First-principles data

CaIr2AlSi (calcium iridium aluminum silicide) in P4/nmm / r2SCAN / volume per atom: 17.2 Å³ per atom